[PBE] NiAs-type MoN (P63/mmc): DOS within ~0.2 eV of EF = 0.476 states/eV per atom, mean carrier speed at the Fermi energy = 6.841 10⁵ m/s
[PBEsol] ordered Sr0.5Ca0.5H2 (Pmn21, No. 31): heat of formation = -0.60 eV atom⁻¹
[r2SCAN+rVV10] Al6PAs3Sb2 (Cm, No. 8), 8 GPa: calculated direct gap Eg,dir = 1.142 eV
[PBEsol] ordered Ba0.5Sr0.5TiO3 (R3m, No. 160), +2% isotropic strain within the (0001) plane: lowest Γ-point phonon frequency excluding acoustic modes (imaginary reported as negative) = 76.95 cm-1, mean electronic dielectric constant ε∞ = 5.976, polarization-averaged long-wavelength refractive index = 2.445, ne − no = -0.105; vs experimental value: Ba0.5Sr0.5TiO3 (alloy, Pm-3m): electronic permittivity 5.43 (298 K, square of refractive index, film deposited at 25% OMR, refractive index squared), refractive index 1.97 (film, at 800 nm)
[PBE+D3(BJ)] ZrSnTe4 (P2/m, No. 10): average of the 3 shortest interatomic distances from the Te site = 2.941 Å
[PBE] Ge2HfSiN4O2 (P1, No. 1), [010] axis strained by +2%, remaining dimensions unchanged: electron effective mass = 0.44 m0
[AM05] Ag2SnBr4Cl2 (I4/mmm, No. 139) (remark: doubtful): reciprocal of the direction-averaged inverse hole effective mass = 1.413 m0
[PBEsol] ordered Sc0.5In0.5N (P4/mmm, No. 123) (remark: doubtful): mean electronic dielectric constant ε∞ = 10.88, polarization-averaged long-wavelength refractive index = 3.298
[rev-vdW-DF2] CsKSnCl6 (F-43m), -2.4% uniaxial strain along [001], other dimensions held: total energy per atom referenced to zero strain = 1.288 meV per atom, uniaxial stress (tension positive) = -0.600 GPa
[LDA] fluorite-type Al2Cu (Fm-3m) (remark: without LO-TO splitting): highest phonon wavenumber at q = 0 (without LO–TO splitting) = 288 cm-1
[PET-OMat-S (machine-learned potential)] GdCrGe3 (P63/mmc) (remark: without LO-TO splitting): highest phonon wavenumber at q = 0 (without LO–TO splitting) = 308 cm-1
[PBE] Mn2OSe (P-6m2, No. 187), 6 GPa (remark: doubtful): mean atomic volume = 16.2 Å³/atom